Calculations on CaAuGa6 in P4/mmm (+3% biaxial strain in the (001) plane) with r2SCAN (remark: doubtful) yield a longest distance from Ca to its first shell of neighbours of 3.435 Å.
With optB88-vdW, we obtain for β-CrPO4 in Cmcm (spins alternating (110) planes) (remark: doubtful: it includes the strain energy of another functional's geometry) an energy relative to the ferromagnetic start of -8.08 meV per Cr atom.
With r2SCAN, we obtain for orthorhombic Al₃GaP₂Sb₂ in #38 (-3% axial strain along [001] at fixed cross-section) a computed band gap of 0.8 eV.
Calculations on trigonal Pt-Cu-Al compound PtCu₅Al₄ in #156 with GAM (remark: doubtful) yield a density of states within about 0.2 eV of the Fermi level of 0.322 states/eV per atom.
Calculations on C12H16Cl2AuN4O2 in P-1 with r2SCAN+D3(BJ) yield a density of 2.319 g/cm³, a mean distance to the nearest neighbour of 1.243 Å, a lattice constant a of 3.798 Å, a lattice constant b of 7.918 Å, a lattice constant c of 12.44 Å and a mean distance from the Au site to its 2 nearest neighbours of 2.099 Å.
Calculations on monoclinic copper niobium sulfide (CuNbS₃) in #11 with HSE06+D3(BJ) (remark: doubtful) yield a computed smallest direct gap of 0.545 eV.
With r2SCAN, we obtain for Ga2Se3 in R-3 a density of states within about 0.2 eV of the Fermi level of 0.141 states/eV per atom.
Calculations on rhombohedral Sc-Cr-Co compound Sc₂CrCo₃ in #166 with SevenNet-l3i5 (machine-learned potential) (remark: without LO-TO splitting) yield a highest zone-center phonon of 261 cm-1.
With r2SCAN, we obtain for rhombohedral CdPb₃Se₂Te₂ in #166 (-0.75% (112̄0) biaxial strain) a lattice constant c of 42.87 Å, a density of 7.923 g/cm³, a mean distance to the nearest neighbour of 3.054 Å, a shortest distance from Pb to its first shell of neighbours of 3.088 Å, a longest distance from Pb to its first shell of neighbours of 3.226 Å and a strain normal to the (11-20) plane of 0.876 %.
With SOGGA, we obtain for triclinic C₈H₅ClAs₄ in #2 (remark: doubtful: it includes the strain energy of another functional's geometry) a formation energy of 0.4 eV/atom.
With HSE06+D3, we obtain for rhombohedral zirconium titanium tin sulfide (ZrTiSnS₆) in #148 (R3̄-ordered, unlike-pair fraction 100%) a volume of 22 Å³/atom.
Calculations on Mg2Zn3SSe4 in R3m (+1.5% biaxial strain in the (10-10) plane) with r2SCAN yield a volume of 24 Å³/atom.
Calculations on tetragonal La-Ni-Zn-Ga compound La₂Ni₄ZnGa₃ in #115 (-1.2% uniaxial strain parallel to [110]) with r2SCAN (remark: doubtful) yield an energy relative to the unstrained cell of -0.114 meV/atom.
With DD-r2SCANH, we obtain for C2H8BrNOGe in P-1 (at 4.5 GPa) a computed smallest direct gap of 6.707 eV.
Calculations on CrIr3 in Pm-3m (-0.75% uniaxial strain along [111]) with OFR2 yield a magnetic moment of 0.3 μB/atom.
With HSE06, we obtain for C10H24N2NiO6 in C2 (at 2 GPa) a computed band gap of 5.5 eV.
Calculations on trigonal As₆B₃Ga₂In in #156 with optB86b-vdW (remark: doubtful: it includes the strain energy of another functional's geometry) yield a formation energy of 0.1 eV/atom.
With PBEsol, we obtain for tetragonal lithium calcium ruthenium oxide (LiCa₂RuO₆) in #87 (+1.6% axial strain along [110] at fixed cross-section) a computed band gap of 0.0 eV.
With LAK, we obtain for orthorhombic FMnN in #31 a magnetic moment of 0.0 μB/atom.
With HSE06, we obtain for tetragonal V-Ni compound VNi₂ in #139 an elastic constant C13 of 157.6 GPa, an elastic constant C33 of 394.1 GPa, an elastic constant C44 of 94.06 GPa and a Poisson's ratio (Hill average) of 0.349.
With r2SCAN, we obtain for rhombohedral CN₃Nb₃Ti in #160 (-1.5% (101̄0) biaxial strain) a lattice constant a of 3.124 Å, a lattice constant c of 30.01 Å, a density of 7.578 g/cm³, a mean distance to the nearest neighbour of 2.144 Å, a shortest distance from Ti to its first shell of neighbours of 2.075 Å and a longest distance from Ti to its first shell of neighbours of 2.214 Å.
Calculations on CaFe2Si2 in I4/mmm (-1% uniaxial strain along [001]) with LDA yield a density of states within about 0.2 eV of the Fermi level of 0.829 states/eV per atom and a largest spin moment on one atom of 0.000 μB.
With r2SCAN, we obtain for Ag2YGaGeO6 in C2 (at 6 GPa) an electron effective mass of 0.46 m_e.
Calculations on cubic K₂O₆PoTi in #225 with PBEsol yield a lowest optical phonon at the zone centre (negative if imaginary) of 62.64 cm⁻¹.